Computed values

N-type carriers in Sb2Te3 (P-3m1) was studied in HSE06 + SOC, where its maximum S²σ/τ at 900 K equals 92 ×10¹⁰ W/(m K² s).
Holes in SrNiO3 (P63mc) was studied in HSE06 + SOC, where its maximum S²σ/τ at 300 K equals 15 ×10¹⁰ W/(m K² s), its maximum S²σ/τ at 600 K equals 41 ×10¹⁰ W/(m K² s) and its maximum S²σ/τ at 900 K equals 53 ×10¹⁰ W/(m K² s).